DFT results

## Ni(iPr-amd)2* → Ni(CH₃CH(CH₃)NC(CH₃)NC(CH₃)CH₃)(iPr-amd)* + H* on Al/Ni-terminated NiAl(110) precovered with 1.8 CH₃CH(CH₂)CH₃ per nm², 1.64 nm² cell, iPr-amd: N,N'-diisopropylacetamidinate
harmonic transition-state theory on RPBE//rev-vdW-DF2 results
remark: any barrier to entering the layer is left out; may be too fast, as any rise to the separated fragments isn't counted
log10 of the unblocked reaction probability per gas-surface encounter at 300 °C (no blocking by the layer): -39.0

## vacant O site with SH introduced, near the interface of amorphous Al₂O₃ on amorphous InGaZnO₄, 0.6 Å into the amorphous Al2O3 from interface 1
DFT (r2SCAN) results
remark: one site in one model; a lower structure may be missing; the passivant doesn't stay bonded at the defect; the defect moves or rebonds away from this site; includes a wider rearrangement of the stack; its depth differs with its charge; not checked against measurements
BE w.r.t. free SH radical (EF at amorphous InGaZnO₄ VB maximum, positive = bound): 1.80 eV

## fluorinated (111) facet of bixbyite In₂O₃ carrying 3.4 F per square nanometre, ligand transfer F* + SiCl3(CH3) → Cl* + SiFCl2(CH3), which hands Cl to a top In atom (originally bonded to 3 O and 3 F), 1.78 nm² cell
r2SCAN+rVV10 results
remark: this method missed its lab check on barriers; the reagent may bind far more strongly at the surface's O
activation barrier relative to the adsorbed state: 0.78 eV
overall barrier including desorption (largest rise from any state to a later one): 0.78 eV

## amorphous phase of In-Ga-Zn-O with 4:2:3 cation stoichiometry, O atom (bonded to 3 In and 1 Zn; 2.55 Å from the defect) at an O vacancy holding one H (charge -1; as H on metal; the missing O was bonded to 3 In and 1 Zn; nearest metals In at 2.0 Å, In at 2.0 Å, Zn at 2.3 Å, In at 2.7 Å and Zn at 3.2 Å)
DFT (r2SCAN) results
remark: not checked against measurements; a learned potential made the glass; it may ionize in a larger cell; metals trap two of the electrons, and in HSE06 such forms are almost never as stable as charge +1; without the cell's charged background, about 0.2 eV higher per unit of positive charge; with the core hole its sign may differ
initial-state ΔBE(O 1s) vs. the O mean in the defect-free film: -0.12 eV
initial-state O 1s core-level binding energy shift relative to the same atom in the defect-free structure: -0.20 eV

## bare (111)-oriented copper surface, C atom (bonded to 3 H and O; one of 3 alike) of intact adsorbed PO(OMe)3, coverage 1.14 per nm²
r2SCAN+rVV10 results
length of the C–H bond: 1.09 Å
length of the C–O bond: 1.45 Å
Δz above the uppermost heavy atom of the adsorbate-free surface: 3.6 Å

## non-crystalline In-Zn oxide of metal composition In:Zn = 1:2, hydroxyl's O at interstitial H (charge -1; with two electrons trapped on metals)
LAK ΔSCF on r2SCAN geometries results
remark: a learned potential made the glass; without the cell's charged background, about 0.2 eV higher per unit of positive charge; most sites may ionize in a larger cell; most sites include a lasting rearrangement of the glass; most sites are probably less stable than at charge +1
ΔEB(O 1s) relative to the O average in the defect-free film (mean of the 3 sites coordinated to 2 Zn): 1.00 eV
ΔEB(O 1s) relative to the O average in the defect-free film (mean of the 7 sites coordinated to 3 Zn): 1.77 eV

## wurtzite AlN (P63mc), B on Al's site next to B on Al's site, charge +1, spin 1/2, about C1 symmetry, nucleus: B with 3 N at 1.52 Å, part of the defect, 2.84 Å from the atom with the most spin
hybrid DFT (HSE06) results
nuclear quadrupole coupling constant of ¹¹B: 3.75 MHz
asymmetry parameter η: 0.01
Voronoi spin population of the atom: 0.004 electrons
p-projected spin magnetization within the atom's PAW sphere: -0.003 electrons

## hydroxyl-covered (0001) face of alpha-Al₂O₃ bearing 15.3 bridged OH groups per square nanometre, N atom (in a molecule with no bond to the surface; bonded to H, C and Si; donating an H bond to O) of intact adsorbed SiH2(NHtBu)2, coverage 0.73 per nm²
r2SCAN+rVV10 results
length of the N–H bond: 1.02 Å
length of the N–C bond: 1.47 Å
length of the N–Si bond: 1.70 Å
H···O distance of the donated hydrogen bond: 1.99 Å
Δz above the uppermost heavy atom of the adsorbate-free surface: 3.0 Å

## zinc-blende GaAs (F-43m), Zr on Ga's site, in its lowest form at each charge
hybrid DFT (HSE06) results
minimum principal component of the elastic dipole tensor for q = 0 (positive = expansive): 5.4 eV
second-largest principal component of the elastic dipole tensor for charge state 0 (positive if the defect expands the lattice): 5.4 eV
largest principal value of the elastic dipole tensor in charge state 0 (positive for lattice expansion): 7.7 eV

## GaN(0001) with 75 % Cl coverage relative to top-layer Ga, reaction Ga* + Cl* + H2(g) → GaH* + HCl(g) at a top Ga atom (originally bonded to 3 N and 2 Cl), 1.05 nm² cell
HSE06-D3(BJ)//r2SCAN+rVV10 results
remark: not checked against measurements; the polar slab has an unscreened field
energy change on ligand uptake: 0.87 eV

## zero-bias MIM junction of FE ZrO₂(001) (Pca2_1) with W(110) on both sides, 8 cation planes thick, bcc W strained to fit the film, abrupt single-domain model, polarization counted from cubic fluorite, with 1 O removed for each outermost cation at its top interface, polarized away from the top interface
LDA on r2SCAN+rVV10 geometries results
remark: not checked against measurements; includes any change in the interface's reconstruction
formation energy of the O-deficient interface from the stoichiometric one, referenced to O₂ at 0 K without correction: 4.68 eV per O removed

## amorphous phase of In-Ga-Zn-O with 4:1:1 cation stoichiometry, O atom (bonded to 3 In and 1 Zn; 2.52 Å from the defect) at an O vacancy holding one H (charge -1; as H on metal; the missing O was bonded to 4 In; nearest metals In at 1.6 Å, In at 2.0 Å, In at 2.3 Å, In at 2.7 Å and In at 3.8 Å)
LAK on r2SCAN geometries results
remark: such values missed their lab check; a learned potential made the glass; it may ionize in a larger cell; metals trap two of the electrons, and in HSE06 such forms are almost never as stable as charge +1
¹⁷O quadrupole coupling C_Q (eQV_zz/h): 3.17 MHz

## bare Cu2O(111), recoil ejection of O from the surface, kick along the outward normal to the O atom, which has 4 O-Cu bonds to the surface and lies 1.14 Å below the highest atom, 1.24 nm² cell at 0 K, one trajectory after a recoil of 7.456 eV
r2SCAN molecular dynamics results
net potential-energy increase ΔEp after 5.78 fs: 0.65 eV
net potential-energy increase ΔEp after 11.86 fs: 1.37 eV
net potential-energy increase ΔEp after 17.33 fs: 2.60 eV
net potential-energy increase ΔEp after 25.28 fs: 4.51 eV
net potential-energy increase ΔEp after 36.19 fs: 5.42 eV
net potential-energy increase ΔEp after 48.06 fs: 5.65 eV

## aqueous Ti–N bond cleavage by HF and H₃O⁺ in the Ti(OH)₃-NH₂ cluster model of an oxidized titanium nitride surface, 3 further explicit waters, etchant at 1 mol/L, its parts already together, a path on which the metal first binds the new group
PBE0-D3(BJ)/SMD//B3LYP-D4 results
remark: this method missed its lab check; includes the metal's uptake of water; the metal may hold too few waters
G(product complex) − G(separated reactants) at 25 °C: -90.3 kJ/mol

## a-Ta₇₂Al₁₈C₁₀, melt-quenched
LDA on PBEsol geometries results
remark: a learned potential made the glass
g(EF): 0.69 states/(eV atom)

## reaction of Sn(CH₃)₃I with HI to form Sn(CH₃)₂I₂ and CH₄ in the gas phase
r2SCAN-D4//ωB97X-D3(BJ) results
remark: the same calculation in ωB97M-V missed its lab check on activation energies
enthalpy barrier at 298 K with respect to the free reactants on the singlet potential energy surface: 61.3 kJ/mol

## near-interface Ge dangling bond with two Si and one Ge back-bonds at SiO₂ on strain-relaxed Si₀.₅Ge₀.₅(001), 0.9 Å into the Si0.5Ge0.5 from interface 1, total charge 0, reaction: Ge• + H2S → Ge-SH + H
HSE06 + transition-state theory with a kT/h prefactor results
remark: one path at one site in one model; the released atom ends up bonded, not free; r2SCAN's zero-point terms may not suit the hybrids; not checked against measurements
log10 of the zero-point-energy-corrected forward reaction frequency in Hz (s⁻¹) at 125 °C: 4.5
log10 of the zero-point-energy-corrected forward reaction frequency in Hz (s⁻¹) at 400 °C: 8.2
log10 k_−1 (k_−1 in s⁻¹, reverse step, ZPE-corrected) at 125 °C: 7.8
log10 k_−1 (k_−1 in s⁻¹, reverse step, ZPE-corrected) at 400 °C: 10.1

## H-terminated Ge(111) (one H per surface Ge atom), etch step (*Ge)GeF3 + HF(g) → *GeH + GeF4(g) (HF breaking the last Ge-Ge back bond), 1.25 nm² cell
r2SCAN+rVV10 results
remark: this method missed its lab check on barriers
activation barrier relative to the adsorbed reactants: 1.99 eV
barrier height relative to the separated reactants: 1.60 eV
E(TS) − E(adsorbed products): 1.27 eV

## antiferroelectric orthorhombic (Pbca) ZrO₂ doped with nitrogen at 3.12% of the anion sites and compensated by vacancies at 1.56% of the oxygen sites, clamped to the polar phase's (111) plane at +2% biaxial strain, in its own lowest orientation, Zr32O61N2 cell
DFT (PBEsol) results
remark: not checked against measurements
calculated bandgap (counting any defect levels): 3.3 eV

## amorphous SiOCN with 11% H and one added Zn atom, charge +2, mean over cells' lowest sites
DFT (r2SCAN) results
remark: this method missed its lab check; the glass is a bond-switching model
dNN of Zn: 2.00 Å

## unmodified TiC (100) surface, ordered monolayer of the carboxylic acid C13H26O2 (R-COOH → RCOO* + ½ H2, R = dodecyl), 3.57 molecules per nm², 1 per cell
optB88-vdW on rev-vdW-DF2 geometries results
remark: this kind of calculation missed its lab check; such changes were mostly too negative; noisy by about 0.05 eV
overlayer-induced change in work function ΔW: -0.39 eV

## non-crystalline In-Zn oxide of metal composition In:Zn = 1:1, O atom (bonded to 1 In and 3 Zn; 2.98 Å from the defect) at an O vacancy (charge +2; the missing O was bonded to 4 In; nearest metals In at 2.3 Å, In at 2.5 Å, In at 2.7 Å, In at 2.8 Å and Zn at 3.1 Å)
LAK on r2SCAN geometries results
remark: such values missed their lab check; a learned potential made the glass; includes a lasting rearrangement of the glass
¹⁷O quadrupole coupling C_Q (eQV_zz/h): -2.13 MHz

## Mo segregated at the Σ3 (111)[11̄0] symmetric tilt grain boundary in fcc Rh, one solute atom per 0.75 nm²
DFT (r2SCAN) results
remark: this method missed its lab check
segregation energy at the preferred site with respect to the substitutional position in bulk Rh (negative = exothermic): -0.06 eV

## amorphous Ga-Zn oxide (Ga:Zn = 2:1), Zn atom (bonded to 4 O; 3.24 Å from the defect) at interstitial H (charge -1; as a hydroxyl; nearest metals Ga at 2.5 Å, Zn at 2.5 Å, Ga at 2.5 Å, Ga at 2.7 Å and Ga at 2.8 Å)
DFT (r2SCAN) results
remark: such values missed their lab check; a learned potential made the glass; metals trap two of the electrons
⁶⁷Zn quadrupolar coupling constant C_Q: 23.0 MHz
electric field gradient asymmetry parameter: 0.30

## clean MgO(100) slab, C atom (in C5HF6O2; bonded to H and 2 C) of reacted hexafluoroacetylacetone (enol) (split into C5HF6O2 (on Mg) and H (on O)), coverage 0.71 per nm²
PBEsol ΔSCF on r2SCAN+rVV10 geometries results
remark: not checked against measurements; other products may be lower; less sure, as electrons probably drifted into a level that the hole pulls down
C 1s core-electron binding energy shift (ΔCEBE) relative to C bonded to H and 2 C in the free Hhfac molecule: -2.31 eV

## amorphous Ga₂O₃, Ga atom (bonded to 6 O; 2.54 Å from the defect) at interstitial H (charge +1; as a hydroxyl; nearest metals Ga at 2.5 Å, Ga at 2.5 Å, Ga at 2.6 Å, Ga at 2.8 Å and Ga at 2.8 Å)
LAK on r2SCAN geometries results
remark: such values missed their lab check; a learned potential made the glass
gallium-71 quadrupolar coupling C_Q: -10.3 MHz

## the reaction Hf(NH2)F4* + H* → Hf(NH2)F3* + HF* on Hf/N-terminated HfN(100)
harmonic transition-state theory on rev-vdW-DF2 results
remark: this method missed its lab check on barriers; a much lower path may exist; the path's real top is probably higher; probably too high; only an estimate, as no saddle converged; a reactant or product has no intact minimum
log10(kf/s⁻¹) at 200 °C, per site at unit coverages: -31.2
log10(kf/s⁻¹) at 300 °C, per site at unit coverages: -23.3
log10(kf/s⁻¹) at 400 °C, per site at unit coverages: -17.8

## lone Mn ad-atom on Au(100)
r2SCAN+rVV10 results
remark: this method missed its lab check on metal adatoms
adatom adsorption energy, E_ads = E(slab+atom) − E(slab) − E(atom): -3.431 eV

## zirconium disilicide (ZrSi₂) (Cmcm), free-standing 0.84 nm diameter [001] nanowire, 12 atoms per repeat, as Zr4Si8
DFT (r2SCAN) results
remark: this method missed its lab check on elements' work functions; magnetic here, unlike the bulk, perhaps spuriously
Φ: 3.97 eV

## atomic S on the Ni-terminated δ-Ni2Si(100) surface, axes b < a < c, 1.9 S atoms/nm², most stable site
BEEF-vdW on rescaled rev-vdW-DF2 geometries results
remark: the same calculation in rev-vdW-DF2 missed its lab check on pure metals; the clean slab may be magnetic
ΔE_S = E(S*) − E(*) − [E(H₂S, gas) − E(H₂, gas)]: -1.36 eV

## amorphous phase of In-Ga-Zn-O with 3:2:1 cation stoichiometry, O atom (neighbours Ga at 1.81 Å (which has 4 O), Ga at 1.87 Å (4 O), Ga at 1.99 Å (5 O); 3.29 Å from the defect) at an O vacancy holding one H (charge +1; as H on metal; the missing O was bonded to 2 In and 1 Ga; nearest metals In at 1.9 Å, In at 2.1 Å, Ga at 2.7 Å, Ga at 3.1 Å and Ga at 3.4 Å)
r2SCAN ΔSCF results
remark: not checked against measurements; a learned potential made the glass; without the cell's charged background, about 0.2 eV higher per unit of positive charge
ΔEB(O 1s) with respect to the pristine-film O average: 0.42 eV

## hafnium diboride (HfB₂) (P6/mmm), vacancy-assisted La migration, on Hf's site, paired with a vacancy of Hf, rich limits set by the pure elements or spontaneous vacancies, ignoring other compounds
PBEsol on r2SCAN geometries results
remark: the same calculation in r2SCAN missed its lab check; may not be converged with the cell's size; diffusion in real samples may be far faster
diffusion activation energy at the equilibrium vacancy concentration under Hf-rich conditions: 11.55 eV
diffusion activation energy at the equilibrium vacancy concentration under B-rich conditions: 8.31 eV